DFT results

Q: What does r²SCAN give for Mg-substituted polar orthorhombic HfO2 with Mg on 3.12% of cation sites and 1.56% of the O sites vacant to compensate it ((001) film, -1% biaxial strain, one Hf31MgO63 SQS) (remark: not checked against measurements)?
A: The lattice constant a is 5.187 Å, the lattice constant b is 4.977 Å and the lattice constant c is 5.101 Å.

Q: What does ωB97M-V//ωB97X-D3(BJ) give for the gas-phase dissociative ionization e⁻ + FeBr → Fe + Br⁺ + 2 e⁻ (remark: not checked against measurements; includes a large, rough spin-orbit shift; a ground state's spin is unsure)?
A: The thermochemical threshold energy at 0 K is 14.37 eV.

Task: estimate the optB88-vdW//rev-vdW-DF2 result for CH3CH2CH3(ads) → CH3CH2CH2(ads) + H(ads) on ε-TaN(10-11) (N termination) (remark: the same calculation in rev-vdW-DF2 missed its lab check).
Answer: activation barrier from the adsorbed reactant 0.45 eV and energy of the transition state relative to the gas-phase reactant -0.30 eV

Task: estimate the r2SCAN + T-matrix and Boltzmann transport result for erbium substituting for aluminum (Er(Al)) in AlN (neutral defects, 1 × 10²⁰ cm⁻³, directionally averaged) (remark: this method missed its lab check).
Answer: lattice thermal conductivity at 300 K (free paths limited by boundaries to 20 nm) 29.1 W/(m K), lattice thermal conductivity at 300 K (free paths limited by boundaries to 100 nm) 58.7 W/(m K) and lattice thermal conductivity at 300 K (free paths limited by boundaries to 1000 nm) 84.5 W/(m K)

Q: What does harmonic transition-state theory on rev-vdW-DF2 give for the reaction Co(tmeda)Cl2* + SiH3* → Co(tmeda)Cl* + SiH3Cl* on Co/Si-terminated CoSi(100) (tmeda: tetramethylethylenediamine) (remark: this method missed its lab check on barriers; the barrier may be far too high, as the path may not begin at the reactant's lowest pose)?
A: The log10 of the forward rate constant in s⁻¹ (200 °C, per site at unit coverages) is 6.3, the log10 of the forward rate constant in s⁻¹ (300 °C, per site at unit coverages) is 7.6, the log10 of the forward rate constant in s⁻¹ (400 °C, per site at unit coverages) is 8.4 and the log10 of the backward rate constant in s⁻¹ (300 °C, per site at unit coverages) is 9.8.

Task: estimate the r²SCAN result for an O atom (bonded to 2 Ga and 1 Zn; 2.63 Å from the defect) at an O vacancy (charge +2; the missing O was bonded to 2 In, 1 Ga and 1 Zn; nearest metals In at 2.1 Å, Ga at 2.2 Å, Zn at 2.5 Å, Zn at 3.6 Å and In at 3.6 Å) in a-InGaZnO (In:Ga:Zn = 1:3:2) (remark: such values missed their lab check; a learned potential made the glass).
Answer: quadrupole coupling C_Q of ¹⁷O -3.05 MHz and field-gradient asymmetry η 0.60

Task: estimate the HSE06 on r2SCAN geometries result for interstitial He atom at an intrinsic stacking fault (ISF) on (111) in ZnTe in F-43m (in the q = 0 charge state) (remark: not checked against measurements).
Answer: segregation energy (on the lowest site in the fault, negative if bound) -0.098 eV

Task: estimate the HISS result for absorbed moisture (a single H2O, molecular or as two -OH groups) in amorphous indium-gallium-zinc oxide with a metal atom ratio of 1:2:1 (mean over sites beside voids, Fermi level at the conduction band minimum, against water vapour) (remark: a learned potential made the glass; not checked against measurements, and a related check on crystals missed; without dispersion).
Answer: formation energy (charge 0, as two hydroxyls) -1.01 eV and formation energy (charge 0, as a whole molecule) -0.48 eV

Q: What does RPBE//rev-vdW-DF2 give for SiOC(CH3)(CHC(CH3)(O)) adsorbed on Ni/Si-terminated NiSi(111) (remark: the same calculation in rev-vdW-DF2 missed its lab check; the surface itself rearranges)?
A: The formation energy (against CH4(g), H2O(g), SiH4(g) and H2(g)) is 5.21 eV.

Task: estimate the PBEsol on r2SCAN+rVV10 geometries result for a free-standing rutile (P42/mnm) GeO2(110) slab with 4 cation layers (both faces substituted, each with 2 × (NH instead of O) per 36 Å², 2×1 cell) (remark: not checked against measurements; sensitive to the arrangement of H).
Answer: magnitude of the difference between its faces' vacuum levels 0.01 eV

Task: estimate the PBEsol ΔSCF on r2SCAN+rVV10 geometries result for a Cl atom (bonded to P; one of 3 alike) of intact adsorbed PCl3 on clean (111) surface of copper (at a coverage of 1.14/nm²) (remark: its lab check passed, but had no case like this; at best metastable, as a reacted form is lower).
Answer: core-level Cl 2p3/2 binding energy (from the Fermi level, calibrated to one measured line) 199.23 eV

Task: estimate the r²SCAN result for B on Si's site next to C on O's site in alpha-quartz SiO2 in P3221 (charge 0, C1 symmetry, local vibrational mode: the 3rd highest of 3, in a phonon gap) (remark: its lab check passed, but had no case like this; may lie within the host's longitudinal optical band).
Answer: isotope shift of the harmonic wavenumber (¹⁰B in place of ¹¹B at the defect's B) 5.8 cm-1 and isotope shift of the harmonic wavenumber (¹³C in place of ¹²C at the defect's C) -0.7 cm-1

Q: What does HSE06 on r2SCAN geometries give for an In atom (bonded to 4 O and 1 H; to 5 O without the defect; 1.95 Å from the defect) at an O vacancy holding one H (charge -1; as H on metal; the missing O was bonded to 3 In and 1 Zn; nearest metals Zn at 1.9 Å, In at 2.2 Å, In at 2.2 Å, In at 2.8 Å and Zn at 3.5 Å) in a-InGaZnO (In:Ga:Zn = 2:1:1) (remark: such values missed their lab check, which had only other elements; a learned potential made the glass; it may ionize in a larger cell; metals trap two of the electrons, and in HSE06 such forms are almost never as stable as charge +1; the sign means little, as η is near 1)?
A: The quadrupole coupling C_Q of ¹¹⁵In is 243 MHz.

Q: What does CCSD(T)//PBE0-D3(BJ) give for the gas-phase reaction Sb(nPr)Cl2 → SbCl2 + nPr?
A: The bond dissociation enthalpy at 298 K is 241.8 kJ/mol.

Q: What does LAK with a full core hole on r2SCAN geometries give for an O atom (neighbours Ga at 1.89 Å (which has 5 O), Zn at 1.93 Å (4 O), Zn at 1.95 Å (4 O), Zn at 2.20 Å (5 O)) in amorphous InGaZnO4 of low density (5.53 g/cm³) (defect-free, quenched sample 3, 1 eV broadening, energy scale calibrated to ZnO's measured peak) (remark: such values missed their lab check; a learned potential made the glass)?
A: The onset of the O K-edge absorption (where the cross-section reaches 0.25 Mb) is 532.56 eV, the centroid of the O K-edge absorption (over 528 to 548 eV) is 538.81 eV, the peak energy of the O K-edge absorption (1st of 3 peaks) is 534.4 eV, the peak energy of the O K-edge absorption (2nd of 3 peaks) is 538.9 eV and the peak energy of the O K-edge absorption (3rd of 3 peaks) is 542.1 eV.

Task: estimate the scalar-relativistic PBE0 result for the isolated neutral O–In diatomic system (zero of energy at infinitely separated atoms, lowest electronic state obtained) (remark: not checked against measurements).
Answer: interaction energy (0.5 Å apart) 799.5 eV, interaction energy (0.6 Å apart) 443.1 eV, interaction energy (0.7 Å apart) 257.1 eV, interaction energy (0.8 Å apart) 155.0 eV, interaction energy (0.9 Å apart) 95.87 eV and interaction energy (1 Å apart) 59.93 eV

Q: What does r2SCAN on r2SCAN+rVV10 geometries give for intact adsorbed SiHMe3 on bare (0001) surface of α-Al2O3 (at a coverage of 0.73/nm²) (remark: at best metastable, as a reacted form is lower)?
A: The shift of the vacuum level by the adsorbate (relative to the adsorbate-free surface) is -0.57 eV.

Q: What does PBEsol ΔSCF on r2SCAN+rVV10 geometries give for a Ti atom (bonded to 4 N) of gaseous tetrakis(dimethylamido)titanium (Ti(NMe2)4) (isolated molecule) (remark: less sure for a transition metal in a compound)?
A: The core-level Ti 2p3/2 binding-energy shift (relative to Ti bonded to 4 Cl in gaseous TiCl4) is -4.25 eV.

Q: What does B2GP-PLYP-D3(BJ)//ωB97X-D3(BJ) give for the gas-phase dissociative electron attachment e⁻ + Si(NMe2)3(OMe) → Si(NMe2)2(OMe) + NMe2⁻ (remark: not checked against measurements)?
A: The thermochemical threshold energy at 0 K is 3.80 eV.

Q: What does r²SCAN give for erbium substituting for gallium (Er(Ga)) in GaN (charge state q = 0)?
A: The distance from Er to N (the 3 nearest N) is 2.15 Å, the stretching force constant between Er and N (the 3 nearest N) is 11.7 eV/Å², the distance from Er to N (the 4th nearest N) is 2.17 Å and the stretching force constant between Er and N (the 4th nearest N) is 10.3 eV/Å².

Task: estimate the ωB97M-V//ωB97X-D3(BJ) result for gaseous C2H5⁻ (anion of: ethyl radical) (remark: more diffuse functions might bind the anion more; the ion is at best metastable).
Answer: ground-state spin multiplicity 1

Q: What does r2SCAN+rVV10 give for isolated V atom on a suspended pristine 1T-PtSe2 monolayer (adsorbed state, relaxed) (remark: this method missed its lab check)?
A: The distance from the sheet's mid-plane is 2.19 Å.

Q: What does r2SCAN with HSE06 band edges give for hydrogen substituting for oxygen (H(O)) in Pb2ZrTiO6 in R3m (Wyckoff position 9b, coordinated by 1 Ti and 1 Zr at 2.05 Å on average, elemental reservoirs) (remark: not checked against measurements)?
A: The formation energy with Fermi level in mid gap is 3.54 eV and the most stable charge with Fermi level in mid gap is 1 e.

Q: What does HSE06 on r2SCAN geometries give for an O atom (bonded to 4 In; 3.80 Å from the defect) at interstitial H (charge +1; as a hydroxyl; nearest metals In at 2.5 Å, In at 2.7 Å, In at 2.7 Å, In at 2.9 Å and In at 3.0 Å) in In-Ga-O in the amorphous phase (In:Ga at. ratio 3:1) (remark: such values missed their lab check; a learned potential made the glass; includes a lasting rearrangement of the glass)?
A: The quadrupole coupling C_Q of ¹⁷O is -2.43 MHz.